DFT results

WMoS2Te2 (P-6m2) | DFT-LDA | formation energy -0.6 eV per atom
Pt8GeSi7 (Pm) | revTPSS (remark: doubtful: it includes the strain energy of another functional's geometry) | formation energy -0.7 eV per atom
ZnSiN2 (R3m) | DFT-LDA | formation energy -1.0 eV per atom
NaCr2NbO6 (R3) | PBE+U | formation energy -2.5 eV per atom
Ti2Rh (I4/mcm) | DFT (PBEsol) | formation energy -0.4 eV per atom
Hf3ZrSSe7, sheet | DFT (PBE) (remark: doubtful: it includes the strain energy of another functional's geometry) | formation energy -1.4 eV per atom
Zr2VRu3Si3 (Amm2) | optB88-vdW (remark: doubtful: it includes the strain energy of another functional's geometry) | formation energy -0.7 eV per atom
MgSiP2 (Pna2_1) | DFT-LDA | formation energy -0.4 eV per atom
LaScAl2O6 (Imm2) | SevenNet-0 (machine-learned potential) | formation energy -3.3 eV per atom
Li7Au2N3 (R-3m) | DFT (r2SCAN) | formation energy -0.3 eV per atom
Mg2LaPt9 (R-3m) | PET-OMat-S (machine-learned potential) | formation energy -0.7 eV per atom
HFeS2 (Pnnm) | WC | formation energy -0.5 eV per atom